## TiTaSi₂ (space group R-3m), neutral silicon vacancy, 28-atom cell
DFT (PBE) results
mean radial shift ⟨Δr⟩ of the defect's first neighbours (negative if inward): 0.034 Å
largest displacement of a host atom: 0.043 Å